DFT results

r2SCAN meta-GGA gives Al2Sm2SrO7 (I4/mmm, no. 139) (at 600 K) a κ_lat (a axis) of 4.3 W/m·K, a b-direction phonon thermal conductivity k_ph of 4.3 W/m·K and a lattice thermal conductivity κ_l in the c direction of 3.2 W/m·K. r2SCAN meta-GGA predicts that PbCuP2O7 (P21/c) (at 600 K) has a κ_lat (a axis) of 0.69 W/m·K, a b-direction phonon thermal conductivity k_ph of 1.3 W/m·K and a lattice thermal conductivity κ_l in the c direction of 1.1 W/m·K. r2SCAN meta-GGA gives Mg2BN2Cl (Pbca, no. 61) (at 300 K) a phonon thermal conductivity (κ_ph) of 2.6 W/m·K, an isotopically pure κ_ph of 2.7 W/m·K, a phonon thermal conductivity for a grain size of 100 nm of 2.1 W/m·K, a thermal diffusivity of the lattice of 1.3 mm²/s, a constant-volume heat capacity of 2.09 MJ/(m³ K) and an anharmonic linewidth/frequency (heat-capacity-weighted, %) of 2.7. r2SCAN meta-GGA predicts that ScYO2S (P4mm, no. 99) (at 300 K) has a κ_lat (a axis) of 16 W/m·K, a b-direction phonon thermal conductivity k_ph of 16 W/m·K and a lattice thermal conductivity κ_l in the c direction of 10 W/m·K. r2SCAN meta-GGA gives BiRb3O3 (P213, no. 198) (at 300 K) a phonon thermal conductivity (κ_ph) of 0.68 W/m·K, an isotopically pure κ_ph of 0.68 W/m·K, a phonon thermal conductivity for a grain size of 100 nm of 0.58 W/m·K, a thermal diffusivity of the lattice of 0.44 mm²/s, a constant-volume heat capacity of 1.55 MJ/(m³ K) and an anharmonic linewidth/frequency (heat-capacity-weighted, %) of 5.5. r2SCAN meta-GGA predicts that SrGeS2 (Pm) (at 300 K) has a phonon thermal conductivity (κ_ph) of 2.5 W/m·K, an isotopically pure κ_ph of 2.6 W/m·K, a phonon thermal conductivity for a grain size of 100 nm of 2.0 W/m·K, a thermal diffusivity of the lattice of 1.5 mm²/s, a constant-volume heat capacity of 1.65 MJ/(m³ K) and an anharmonic linewidth/frequency (heat-capacity-weighted, %) of 3.5. r2SCAN meta-GGA gives MgCa2O3 (P-3m1, no. 164) (at 300 K) a phonon thermal conductivity (κ_ph) of 11 W/m·K, an isotopically pure κ_ph of 11 W/m·K, a phonon thermal conductivity for a grain size of 100 nm of 8.3 W/m·K, a thermal diffusivity of the lattice of 3.9 mm²/s, a constant-volume heat capacity of 2.76 MJ/(m³ K) and an anharmonic linewidth/frequency (heat-capacity-weighted, %) of 2.1. r2SCAN meta-GGA gives Nb2CuO6 (P-1, no. 2) (at 600 K) a phonon thermal conductivity (κ_ph) of 4.1 W/m·K, an isotopically pure κ_ph of 4.1 W/m·K, a phonon thermal conductivity for a grain size of 100 nm of 3.5 W/m·K, a thermal diffusivity of the lattice of 1.4 mm²/s, a constant-volume heat capacity of 3.06 MJ/(m³ K) and an anharmonic linewidth/frequency (heat-capacity-weighted, %) of 4.4.